1. a free-standing (-111) film of 6 cation layers cut from monoclinic (P21/c) Hf0.5Zr0.5O2, Hf and Zr in alternate planes, bare, doped with 1 Ge for Hf per 44 Å² cell, dopants in the outermost cation layer: one-shot HSE06 on r2SCAN+rVV10 orbitals and geometries (remark: the same calculation in r2SCAN+rVV10 missed its lab check) segregation energy from the film's middle (negative if favorable) -0.481 eV per Ge
2. Cu-Al compound CuAl2 [I4/mcm, No. 140], free-standing [110] nanowire (d = 1.48 nm), periodic Al68Cu34 cell of 102 atoms, current parallel to the wire, at 300 K: PBEsol on rescaled r2SCAN geometries (remark: not checked against measurements; the k-mesh may miscount a channel) ballistic conductance 11.2 G₀, area-specific ballistic conductance G_bal/A 0.500 ×10¹⁵ S/m², ballistic conductance per unit area relative to bulk 0.557, conductivity relative to bulk at the same constant relaxation time 0.210